Simulation summary

LAK gives a neutral Ga vacancy (V_Ga) (site 4 of 4) in Al3 As1 Ga4 Sb6 [P1, triclinic] (42-atom cell) (remark: doubtful: the moment doesn't fit the electron count, so bands are partly filled on this k-mesh) a calculated electronic gap between occupied and empty levels of 0.000 eV.
r²SCAN gives a (010)-oriented Li5 N4 Re1 surface [Pmmn, orthorhombic] (13.4 Å film) (remark: doubtful: it includes the strain energy of another functional's geometry) a surface formation energy of 1.04 J/m2.
HSE predicts that La5SiTe4 [I4/m] has a density of electronic states g(E) within roughly 0.2 eV on either side of the Fermi level of 0.465 states/eV per atom.
r²SCAN gives ordered GaP0.6As0.4 [C2, monoclinic] a minimum interatomic distance of 2.362 Å.
DFT-LDA gives P1 S1 Sb2 Sc4 [Cmmm, orthorhombic] (remark: doubtful: it includes the strain energy of another functional's geometry) a formation energy of -1.30 eV/atom.
DFT-LDA predicts that Pt3AgCu4 [Pmm2] has a calculated bandgap of 0.00 eV.
MGGAC predicts that a substitutional La impurity at the Nb site (La_Nb) in A15 Nb3Au (4.17% La) has a density of electronic states g(E) within roughly 0.4 eV on either side of the Fermi level of 1.030 states/eV per atom.
SevenNet-0 (machine-learned potential) gives a (100)-oriented Au2 Rh1 Sc1 surface [I4/mmm, tetragonal] (9.7 Å film) a surface formation energy of 1.20 J/m2.
HSE predicts that Ag1 As2 Au2 K3 [C2/m, monoclinic] has an arithmetic mean of the Voigt and Reuss shear moduli of 9.61 GPa, a Young's modulus (Voigt–Reuss–Hill average) of 25.39 GPa, an E_mix (ref. K3Au3As2 and K3Ag3As2, both R-3m) of -7.325 meV atom⁻¹, a νH of 0.321, a longitudinal sound speed in the polycrystalline material of 2.549 km/s and a polycrystalline shear wave velocity of 1.308 km/s.
GGA-PBEsol predicts that the (110) surface of MoRu2Al [P4/mmm] (6.3 Å film) has a surface formation energy of 2.74 J/m2.
r²SCAN+rVV10 gives a neutral native Co interstitial (Co_i) in Co2 Nb1 Te3 [P2_1/m, monoclinic] (24-atom cell) a density of electronic states g(E) within roughly 0.4 eV on either side of the Fermi level of 0.410 states/eV per atom, a spin polarization P close to the Fermi level of -46.80 %, a cell spin magnetic moment of 11.75 Bohr magnetons and a largest local spin magnetic moment μ_spin of 1.926 Bohr magnetons.
r²SCAN+D3(BJ) predicts that N substituting for Se (site 2 of 4) in BiSb3Se4Te2 [Cm] (1 in 12) has an energy of substitution of 2.63 eV.
GGA-PBEsol predicts that Fe3B2 [Immm] has a density of electronic states g(E) within roughly 0.4 eV on either side of the Fermi level of 0.783 states/eV per atom, a spin polarization P close to the Fermi level of -30.79 % and a largest local spin magnetic moment μ_spin of 1.773 Bohr magnetons.
r²SCAN gives Co2GaGe [Fm-3m] an a-axis lattice constant of 5.734 Å.
HISS+SOC gives a (110)-oriented Ca1 Pt2 Y1 surface [P4/mmm, tetragonal] (12.2 Å film) (remark: doubtful) a density of electronic states g(E) within roughly 0.2 eV on either side of the Fermi level of 0.420 states/eV per atom.
r²SCAN predicts that Al4 Ga1 In1 Sb6 [Pm, monoclinic] has an a-axis lattice constant of 7.636 Å, a unit-cell parameter b of 4.403 Å and a cell parameter along the c axis of 10.79 Å.